Formula & Space group & Method & Magnetic moment per atom [μB per atom] \\
\hline
FrCuAmS$_{3}$ & Cmcm & r2SCAN+rVV10 & 0.0 \\
BaAuGa & P$\bar{6}$m2 & r2SCAN & 0.0 \\